DFT results

## α-cristobalite SiO₂(101) terminated by 4.9 non-geminal single silanol groups per nm², reaction O-Ru(EtCp)* + O3 → O-Ru(EtCpO3)* (oxidant's insertion; following O-H* + Ru(EtCp)(dmpd) → O-Ru(EtCp)* + Hdmpd; the grafted Ru is bonded to one O and one OH of the surface; dmpd = 2,4-dimethylpentadienyl), 1.63 nm² cell
transition-state theory on RPBE//r2SCAN+rVV10 results
remark: not checked against measurements; a spin crossing wasn't calculated; its electronic state is in doubt; one determinant describes ozone poorly; the surface has already gained unpaired spins
common logarithm of the rate constant in s⁻¹ for the adsorbed reactant to cross the barrier at 100 °C: 0.7
common logarithm of the rate constant in s⁻¹ for the adsorbed reactant to cross the barrier at 200 °C: 3.4
common logarithm of the rate constant in s⁻¹ for the adsorbed reactant to cross the barrier at 300 °C: 5.1
common logarithm of the rate constant in s⁻¹ for the adsorbed reactant to cross the barrier at 400 °C: 6.3

## Si(100)-(2×1), with one H on each dimer atom, reaction Si-H* + HfI4 → Si-HfI3* + HI (ligand exchange on a hydrogen-ended surface), 1.18 nm² cell
transition-state theory on r2SCAN+rVV10 results
remark: not checked against measurements
common logarithm of the rate constant in s⁻¹ for the adsorbed reactant to cross the barrier at 300 °C: -1.3
common logarithm of the rate constant in s⁻¹ for the adsorbed reactant to cross the barrier at 400 °C: 0.9

## otherwise H-terminated Si(001)-(2×1), reaction SiCl4(g) → SiCl3* + Cl* (dissociative adsorption; SiCl3 goes to the Ge atom and Cl to the Si atom) at the two atoms of one dimer (bare Si and bare Ge), 2.36 nm² cell
transition-state theory on ωB97M-V//r2SCAN+rVV10 results
remark: r2SCAN+rVV10 missed its lab check on barriers
common logarithm of the rate constant in s⁻¹ for the adsorbed reactant to cross the barrier at 800 °C: 10.0
common logarithm of the rate constant in s⁻¹ for the adsorbed reactant to cross the barrier at 1000 °C: 10.3

## Si(001)-(2×1):H with one Ga atom immediately below the reaction site, which is itself not part of the H coverage, reaction Cl* + H* → HCl(g) (recombinative desorption) at the two atoms of one dimer (Si-Cl and Si-H), 2.36 nm² cell
transition-state theory on HSE06-D3(BJ)//r2SCAN+rVV10 results
remark: r2SCAN+rVV10 missed its lab check on barriers
base-10 logarithm of the barrier-crossing rate constant in s⁻¹ at 400 °C: -1.8
base-10 logarithm of the barrier-crossing rate constant in s⁻¹ at 600 °C: 1.7
base-10 logarithm of the barrier-crossing rate constant in s⁻¹ at 800 °C: 3.8
base-10 logarithm of the barrier-crossing rate constant in s⁻¹ at 1000 °C: 5.4